{"formula": "YHf3Ir2", "sg": "Pmc21", "xc": "r2SCAN", "net moment [μB per atom]": 0.00}
{"formula": "BiInS3", "sg": "P21/m, #11", "case": "temperature: 600, bands: hse06, carriers: electrons, doping: 19", "xc": "phonons at Γ and the response to a field (r²SCAN+rVV10)", "static permittivity, as AMSET was given it": 35.0, "polar phonon's effective energy [meV]": 30}
{"formula": "GaO4Sb", "sg": "P21/c, #14", "xc": "DD-r²SCANH with spin-orbit coupling", "calculated band gap [eV]": 4.25}
{"formula": "Cu3CdO4", "sg": "Pm-3n", "xc": "r²SCAN+U", "shear modulus [GPa]": 52, "Young's modulus [GPa]": 143}
{"formula": "MgCuAs", "sg": "Pnma", "case": "(100) surface", "xc": "r2SCAN", "remark": "may be polar", "surface energy [J/m²]": 0.85}
{"formula": "AlCCo2La2", "sg": "Immm, #71", "xc": "r2SCAN", "largest atomic moment [μB]": 0.72, "magnetisation [T]": 0.00, "size of the spin polarisation at Fermi level [%]": 0.00, "lead of parallel spins over the best other order [meV per magnetic atom]": -13}
{"formula": "Ag2S3Si", "sg": "Cc, #9", "case": "(110) facet", "xc": "r²SCAN+rVV10", "remark": "may be polar", "surface energy [J/m²]": 0.51}
{"formula": "SrGeO3", "sg": "Pm-3m", "case": "bands: hse06, direction: fastest, kelvin: 300, field: 300, length: 50, mass: 0.22", "xc": "ensemble Monte Carlo (on r²SCAN's valleys corrected by HSE06, with an input set by hand)", "remark": "with an input chosen by hand, with imaginary phonons left out", "maximum drift velocity of electrons [10⁷ cm/s]": 2.79, "field at which electrons reach 90% of their maximum velocity [kV/cm]": 300, "drift velocity of electrons at 300 kV/cm [10⁷ cm/s]": 2.50, "mean energy of electrons at 300 kV/cm [eV]": 0.240, "mean velocity of electrons over their first 50 nm at 300 kV/cm [10⁷ cm/s]": 2.36, "electron mobility along the field by Monte Carlo [cm²/(V s)]": 380}
{"formula": "NiPd2Te2", "sg": "Ibam, #72", "xc": "isotropic Eliashberg theory in r²SCAN", "superconducting temperature by isotropic Eliashberg theory in r2SCAN [K]": 0.1}
{"formula": "CsTe2O6", "sg": "R-3m", "xc": "HSE06 with spin-orbit coupling", "excess of the least direct gap over the band gap by HSE06 with spin-orbit coupling [eV]": 0.02, "narrowing of HSE06's band gap by spin-orbit coupling [eV]": 0.00}
{"formula": "elpasolite F6InK2Na", "xc": "r2SCAN", "shear modulus [GPa]": 26, "Young's modulus [GPa]": 65}
{"formula": "Al2Ca3O6", "sg": "I4/mmm, #139", "xc": "r2SCAN", "lattice thermal conductivity in its best direction at 300 K by the Boltzmann equation in r2SCAN [W/(m K)]": 8.49}
{"formula": "In2GeTe6", "sg": "C2/c", "xc": "r²SCAN, of the electrons alone, at long wavelengths", "birefringence": 0.928, "refractive index": 3.321}
{"formula": "La3MoO6", "sg": "R-3, #148", "xc": "r²SCAN+U", "volume [Å³ per atom]": 16.5}
{"formula": "CaCoGe2O6", "sg": "C2/c, #15", "xc": "r²SCAN+U", "calculated band gap [eV]": 2.62}
{"formula": "As3Ga3In2S3", "sg": "Pmm2, #25", "case": "gap: own, wavelength: 589, thickness: 500", "xc": "r²SCAN+rVV10 with independent particles and r²SCAN+rVV10's gap, at long wavelengths", "long-wave refractive index by independent particles": 2.91, "long-wave birefringence by independent particles": 0.022}
{"formula": "MgSc2O4", "sg": "Imma", "xc": "r²SCAN+rVV10", "calculated least direct gap [eV]": 4.85}
{"formula": "Ba4Bi2O", "sg": "I4mm, #107", "xc": "r2SCAN", "lattice thermal conductivity in its best direction at 300 K by the Boltzmann equation in r2SCAN [W/(m K)]": 1.47}
{"formula": "inverse trirutile Cr2O6Te", "case": "(211) facet", "xc": "r²SCAN+U", "surface energy [J/m²]": 1.54}
{"formula": "ottemannite Sn2S3", "sg": "Pnma", "case": "temperature: 300, mass of: S, mass: 44.9", "xc": "Boltzmann equation in r²SCAN+rVV10, with S's mass set to 44.9", "share of the lattice thermal conductivity that is tunnelling between modes at 300 K by the Boltzmann equation in r2SCAN, with one element's mass changed [%]": 7.69, "share of the heat-carrying phonons' scattering that is by four-phonon collisions at 300 K by the Boltzmann equation in r2SCAN, with one element's mass changed [%]": 10.5, "free path beyond which half of the heat is carried at 300 K by the Boltzmann equation in r2SCAN, with one element's mass changed [nm]": 13.7, "lattice thermal conductivity along a at 300 K by the Boltzmann equation in r2SCAN, with one element's mass changed [W/(m K)]": 0.96, "lattice thermal conductivity along b at 300 K by the Boltzmann equation in r2SCAN, with one element's mass changed [W/(m K)]": 4.44, "lattice thermal conductivity along c at 300 K by the Boltzmann equation in r2SCAN, with one element's mass changed [W/(m K)]": 0.73}
{"formula": "PrGeO", "sg": "R-3m", "xc": "r2SCAN", "remark": "4f moments left out", "net moment [μB per atom]": 0.00}
{"formula": "Hf2TiO6", "sg": "Pbcn", "xc": "r2SCAN", "net moment [μB per atom]": 0.00}
{"formula": "Bi3S3Se", "sg": "P21/m, #11", "xc": "r²SCAN+rVV10", "shear modulus [GPa]": 15, "Young's modulus [GPa]": 40}
{"formula": "Nb2C", "sg": "P-3m1", "xc": "r2SCAN", "bulk modulus [GPa]": 231}